First-principles data

Q: What does r2SCAN meta-GGA give for fergusonite DyNbO$_{4}$?
A: The shear modulus is 65 GPa and the Young's modulus is 170 GPa.

Task: estimate the GLLB-SC result for orthorhombic Li$_{2}$SiS$_{3}$ (Cmc2$_{1}$).
Answer: calculated excess of the least direct gap over the band gap in GLLB-SC 0.20 eV

Task: estimate the r2SCAN meta-GGA result for orthorhombic Cs$_{2}$ZnZrSe$_{4}$ (Fddd).
Answer: shear modulus 7 GPa and Young's modulus 17 GPa

Task: estimate the r2SCAN meta-GGA result for tetragonal BiOS (I4/mmm).
Answer: net moment 0.0 μB/atom